DFT results

Task: estimate the PBEsol+D3(BJ) result for the neutral Ga vacancy (site 2 of 5) in Ga5AlP4As2 (space group No. 156) (36-site supercell) (remark: doubtful).
Answer: net spin magnetization integrated over the cell 0.027 Bohr magnetons and maximum site-projected spin moment 0.005 Bohr magnetons

Task: estimate the AM05 result for the neutral Ba vacancy in barium zirconium oxide (space group No. 140) (30-site supercell) (remark: doubtful: the moment doesn't fit the electron count, so bands are partly filled on this k-mesh).
Answer: net spin magnetization integrated over the cell 1.743 Bohr magnetons and maximum site-projected spin moment 0.119 Bohr magnetons

Q: What does DFT-LDA give for the neutral O vacancy (site 1 of 3) in ordered Zr0.25Ti0.75O2 (space group No. 21) (36-site supercell) (remark: doubtful)?
A: The net spin magnetization integrated over the cell is 0.279 Bohr magnetons and the maximum site-projected spin moment is 0.109 Bohr magnetons.

Q: What does MS2 give for Ge substituting for Ga (site 1 of 2) in Ga2InP3 (space group No. 156) (1 of 8 replaced) (remark: doubtful: the moment doesn't fit the electron count, so bands are partly filled on this k-mesh)?
A: The net spin magnetization integrated over the cell is 0.667 Bohr magnetons and the maximum site-projected spin moment is 0.080 Bohr magnetons.

Task: estimate the GGA-PBEsol result for Cu substituting for Ni (site 2 of 2) in Cs2Ni3P2I2 (space group Fmm2) (16.7% Cu) (remark: doubtful: the moment doesn't fit the electron count, so bands are partly filled on this k-mesh).
Answer: net spin magnetization integrated over the cell 0.703 Bohr magnetons and maximum site-projected spin moment 0.086 Bohr magnetons

Q: What does GGA-PBE give for the neutral N vacancy in trigermanium tetranitride (space group No. 220) (28-site supercell) (remark: doubtful)?
A: The net spin magnetization integrated over the cell is 0.926 Bohr magnetons.

Q: What does GGA-PBE give for Ru substituting for Ta in CrTaO4 (space group Cmmm) (1 in 4) (remark: doubtful)?
A: The net spin magnetization integrated over the cell is 9 Bohr magnetons and the maximum site-projected spin moment is 2.472 Bohr magnetons.

Task: estimate the GGA-PBEsol result for Si substituting for N (site 2 of 6) in In2AlN3 (space group No. 8) (x_Si = 4.17%) (remark: doubtful).
Answer: net spin magnetization integrated over the cell 0.258 Bohr magnetons and maximum site-projected spin moment 0.040 Bohr magnetons

Task: estimate the WC result for a neutral Ga vacancy in spinel ZnGa2O4 (space group Fd-3m) (28-atom cell).
Answer: net spin magnetization integrated over the cell 3 Bohr magnetons and maximum site-projected spin moment 0.457 Bohr magnetons

Task: estimate the GGA-PBEsol result for the neutral Bi vacancy (site 1 of 2) in CaCdBi4O12 (space group No. 6) (36-site supercell).
Answer: net spin magnetization integrated over the cell 5 Bohr magnetons and maximum site-projected spin moment 0.615 Bohr magnetons

Task: estimate the HSE result for Ti substituting for In in ordered In0.5Ga0.5Sb (space group No. 156) (1 of 9 replaced).
Answer: net spin magnetization integrated over the cell 1 Bohr magnetons and maximum site-projected spin moment 0.083 Bohr magnetons

Q: What does PBE+D3 give for In substituting for Si in ordered Ge0.5Si0.5O2 (space group No. 82) (doped at 1 in 4, biaxially strained by +2.25% in the (001) plane)?
A: The net spin magnetization integrated over the cell is 1 Bohr magnetons and the maximum site-projected spin moment is 0.107 Bohr magnetons.

Task: estimate the rVV10 result for the neutral Cr vacancy (site 2 of 2) in GeCr2SiTe6 (space group No. 146) (30-site supercell) (remark: doubtful: the moment doesn't fit the electron count, so bands are partly filled on this k-mesh).
Answer: net spin magnetization integrated over the cell 12.88 Bohr magnetons and maximum site-projected spin moment 2.995 Bohr magnetons

Task: estimate the GGA-PBEsol result for Ni substituting for Cd (site 2 of 3) in Mg2ZnCd3O6 (space group No. 8) (1 of 6 replaced).
Answer: net spin magnetization integrated over the cell 2.042 Bohr magnetons and maximum site-projected spin moment 1.439 Bohr magnetons

Task: estimate the r²SCAN result for the neutral Mg vacancy in KMgScN2 (space group No. 115) (40-site supercell).
Answer: net spin magnetization integrated over the cell 2 Bohr magnetons and maximum site-projected spin moment 0.297 Bohr magnetons

Task: estimate the HSE result for Pb substituting for In (site 4 of 4) in In4Se3S (space group P3m1) (under +1% of biaxial strain in the (0001) plane, 25% Pb) (remark: doubtful).
Answer: net spin magnetization integrated over the cell 0.007 Bohr magnetons and maximum site-projected spin moment 0.001 Bohr magnetons